Calculated properties

formula	symmetry	functional	relative energy vs. the I-4 polymorph [meV atom⁻¹]
LiH<sub>2</sub>N	P4<sub>2</sub>/ncm	PBE+D3	19.18